Q: What does r2SCAN give for a (1 0 0)-oriented surface of W₅Mo intermetallic in C2/m, monoclinic (14.2 Å film)?
A: The density of states N(E) averaged over approximately EF ± 0.2 eV is 0.661 states/eV per atom.

Task: estimate the PBEsol result for Cl replacing Se (ClSe) (site 1 of 2) in MgScSe₂ (magnesium scandium selenide) in R3m, rhombohedral (1 in 14).
Answer: substitution energy E_sub 0.42 eV